First-principles data

With r2SCAN with HSE06 band edges, we obtain for Sc_Zr in orthorhombic zirconium(IV) nitride (4c site (0.23, 0.25, 0.85), in equilibrium with the host's decomposition products) a formation energy with Fermi level at valence band top (charge 0) of 2.05 eV and a formation energy with Fermi level at valence band top (charge -1) of 2.05 eV.